Calculated properties

InGaAl2Sb4 (P3m1), -1% biaxial strain in the (0001) plane; GGA-PBEsol; softest optical mode frequency at q = 0 (negative if unstable): 18.42 cm^-1
AlInN2 (P3m1); GGA-PBE (remark: doubtful); low-frequency dielectric constant: 11.2